formula & space group & case & method & remark & result \\
\hline
polar orthorhombic (Pca21) Hf0.5Zr0.5O2 with Ce on 6.25% of the cation sites & - & (111) film at +3% biaxial strain, one quasi-random Hf15Zr15Ce2O64 cell, single domain, axis 1 the long one and 3 along the polarization as counted from fluorite & LDA & not checked against measurements & C$_{11}$ 299 GPa; C$_{22}$ 370 GPa; C$_{33}$ 366 GPa; C$_{23}$ 115 GPa; C$_{13}$ 87 GPa; C$_{12}$ 108 GPa \\
gas-phase reaction RuBr3 + NH3 → RuBr2(NH2) + HBr & - & - & transition-state theory on ωB97M(2)//PBE0-D3(BJ) & not checked against measurements; the products need a change of spin; the barrier from the reactants' complex may be much higher & log10 of the pseudo-first-order rate coefficient (s⁻¹) at 200 °C under 100 Pa of the co-reactant -3.3; log10 of the pseudo-first-order rate coefficient (s⁻¹) at 300 °C under 100 Pa of the co-reactant -2.2; log10 of the pseudo-first-order rate coefficient (s⁻¹) at 400 °C under 100 Pa of the co-reactant -1.3 \\
titanium disilicide & #70 & Mo$_{Si}$, a < b < c & PBEsol & not checked against measurements & defect formation energy relative to the lowest-energy Mo site at the Ti-rich limit where a native defect becomes spontaneous 0.67 eV; defect formation energy relative to the lowest-energy Mo site at the Si-rich limit where a native defect becomes spontaneous 5.97 eV; defect formation energy relative to the lowest-energy Mo site, with chemical potentials halfway between their extremes 3.32 eV \\
substitutional vanadium at the W site with an adjacent H adatom in free-standing monolayer 2H-WS$_{2}$ & - & - & r2SCAN+rVV10 & the same atoms are lower as another defect; not checked against measurements & complex binding energy (energy cost of separating the pair) for neutral defects 1.64 eV \\
bare Co(0001) surface & - & surface Co atom (bonded to 9 Co, and to C of the adsorbate; level with the adsorbate-free surface's top heavy atom; one of 6 alike) beside reacted Mo(CO)6 (split into C5MoO5 (on Co) and CO (on Co)), θ = 1.19 nm⁻² & r2SCAN ΔSCF on r2SCAN+rVV10 geometries & its lab check passed, but had no case like this; other products may be lower; about the mean of a spin-split line & Co 2p3/2 CLS relative to the substrate component -0.09 eV; initial-state component of the Co 2p3/2 binding energy shift with respect to the substrate line -0.09 eV; final-state relaxation term in BE(Co 2p3/2) − BE(substrate Co 2p3/2) 0.00 eV \\
phosphosilicate glass with one P to eight Si (modelled as Si32P4O74) & - & reaction Si-O + HF → Si-F + H-O of one molecule with one Si-O bond, at one 1.63 Å bond picked for a low product, with the attacked Si bonded to 4 O, and the leaving O to 2 Si at an angle of 156° to the bond & PBE0-D3(BJ) on r2SCAN+rVV10 geometries & not checked against measurements; the glass is a bond-switching model & energy of the pre-reaction complex relative to the gas-phase molecule and the bare glass 0.10 eV \\
pristine W(110) & - & bis(ethylcyclopentadienyl)ruthenium adsorbed on a full inhibitor layer of butanal (bound by butanal → C4H7O* + ½ H2; 4.0 per nm²), less one molecule per cell,, 1.48 nm² surface unit cell, gas-phase pressure of 10 Pa & transition-state theory on rev-vdW-DF2//r2SCAN+rVV10 & not checked against measurements; with estimated vibrations & log10(equilibrium coverage) of the molecularly adsorbed species at 250 °C, as a fraction of sites and with reactions neglected -7.3 \\
amorphous InGaZnO$_{4}$ with a low mass density of 5.53 g cm⁻³ & - & O atom (bonded to 2 In and 1 Ga; 3.05 Å from the defect) at interstitial H (charge -1; as a hydroxyl; nearest metals Ga at 2.6 Å, Ga at 2.7 Å, Zn at 2.8 Å, In at 2.9 Å and In at 3.0 Å) & HSE06 on r2SCAN geometries & such values missed their lab check; a learned potential made the glass; metals trap two of the electrons, and in HSE06 such forms are almost never as stable as charge +1; includes a lasting rearrangement of the glass & nuclear quadrupole coupling constant C_Q of ¹⁷O 5.02 MHz \\
gas-phase dissociative ionization e⁻ + As2 → As⁺ + As + 2 e⁻ & - & parent molecule: diarsenic & CCSD(T)//ωB97X-D3(BJ) & an atom's spin-orbit lowering may be too small & E$_{th}$ (thermochemical, 0 K) 13.46 eV \\
Hf$_{2}$Si$_{2}$O$_{5}$N$_{2}$ glass & - & reaction Hf-O + HF → Hf-F + H-O of one molecule with one Hf-O bond, at one 1.89 Å bond picked as typical, with the attacked Hf bonded to 3 O and 2 N, and the leaving O to 1 Si and 1 Hf at an angle of 157° to the bond & PBE0-D3(BJ) on r2SCAN+rVV10 geometries & a learned potential made the glass & calculated band gap at Γ of the host cell before the molecule is added 4.96 eV; calculated Γ-point band gap of the supercell in the pre-reaction complex 4.98 eV \\
2H-MoSe2 & P63/mmc & Cl on Se's site & r2SCAN+rVV10 with HSE06 band edges & not converged with the cell's size; this method missed its lab check & (+1/0) level relative to the valence band maximum 1.05 eV; (+1/0) level's depth below the conduction band minimum 0.34 eV \\
monoclinic zirconium(IV) oxide & - & V$_{O}$, charge +1, spin 1/2, on the O site with 3 Zr at a mean 2.09 Å, about C1 symmetry, nucleus: O with 4 Zr at 2.12 to 2.36 Å, 4.43 Å from the atom with the most spin & HSE06 & - & ¹⁷O Fermi contact term -6.33 MHz; ¹⁷O axial hyperfine parameter b with A∥ = a + 2b -3.69 MHz; ¹⁷O nuclear quadrupole coupling e²Qq/h -0.63 MHz; η$_{Q}$ 0.81; Voronoi atomic spin population ρ 0.061 electrons; net s-electron spin within the atom's projector augmented-wave sphere 0.001 electrons \\
a 4-atom Cu cluster on Pt(111) & - & lowest form found, unreacted with the surface & r2SCAN+rVV10 & this method missed its lab check; the program warned about an electronic state & E$_{b}$ = [n E$_{adatom}$/slab − E$_{cluster}$/slab − (n − 1) E$_{slab}$]/n 0.19 eV; energy to remove one atom from the cluster as an isolated adatom 0.30 eV; energy per metal atom referenced to the bulk phase of the metal 0.22 eV; E$_{b}$ = (E$_{slab}$ + n E$_{atom}$ − E$_{cluster}$/slab)/n 3.92 eV; splitting energy into 2-atom + 2-atom adsorbed clusters 0.59 eV \\
atomic oxygen adsorbate on unpassivated NiO(100) & - & θ = 0.73 nm⁻² & RPBE-D3//r2SCAN+rVV10 & not checked against measurements; no Hubbard U & electronic adsorption energy ΔE$_{ads}$, exothermic negative -2.79 eV; adsorption energy referenced to half a gas-phase O$_{2}$ molecule 0.10 eV \\
β-ZrF4(100) & - & top Zr atom (originally bonded to 6 F) carrying 2 py (py = pyridine), 1.54 nm² cell & r2SCAN+rVV10 & a state may be metastable & Bader partial charge on the zirconium atom 2.85 e; combined Bader charge of the ligands 0.32 e; outward shift of the Zr atom -0.03 angstrom; shortest bond length between the Zr atom and the surface 2.06 angstrom; remaining back-bond count of the Zr atom to the surface 6 \\
gaseous Ru(C2H4)(CO)3⁺ & - & doublet, cation of: tricarbonyl(ethylene)ruthenium & ωB97X-D3(BJ) & - & distance from the Ru centre to the nearest ligand C atom 1.962 angstrom; longest center-to-ligand Ru–C distance 2.330 angstrom; smallest C–Ru–C bond angle 91 deg; θ$_{max}$(C–Ru–C) 179 deg; smallest C-Ru-C2H4 angle 89 degrees; largest C-Ru-C2H4 angle 180 degrees \\